First-principles data

Task: estimate the optB88-vdW//r2SCAN+rVV10 result for the reaction [CH3O3S]* + Ru(tmm)(CO)3 → [CH3O3S]Ru(tmm)(CO)2* + CO (Ru(tmm)(CO)3 = tricarbonyl(trimethylenemethane)ruthenium) at a full inhibitor layer of methanesulfonic acid (bound by MeSO3H + OH* → CH3SO3* + H2O; 0.7 per nm²) on methylated amorphous SiO2 as a model for SiOCH, with 2.8 Si–CH3 nm⁻² and 1.4 OH nm⁻² (1.45 nm² supercell) (remark: not checked against measurements; an unconfirmed saddle; one patch of a glass that a learned potential made; the slab may have a lower form).
Answer: transition-state energy relative to the separated reactants 1.22 eV and reaction barrier from the adsorbed state 1.87 eV